DFT results

amorphous SiO2 with 4.1×10¹⁴ OH/cm², reaction Ru(tmm)(CO)3 → Ru(tmm)(CO)2* + CO (Ru(tmm)(CO)3 = tricarbonyl(trimethylenemethane)ruthenium) at a full inhibitor layer of butyl(dimethylamino)dimethylsilane (bound by SiMe2(nBu)(NMe2) + H* → SiC6H15* + C2H7N; 2.1 per nm²), less one molecule per cell,, A = 1.45 nm² per cell by r²SCAN+rVV10 (remark: one patch of a glass that a learned potential made; the slab has a lower form) => Ru–O distance between the reacting atoms in the transition state 2.72 angstrom, Ru–C distance between the reacting atoms in the transition state 2.75 angstrom